Calculated properties

Co3NiCu2 (11-20) surface (P-6m2, No. 187), thickness t = 3.7 Å by PET-OMat-S (machine-learned potential) -> specific surface energy 2.23 J/m2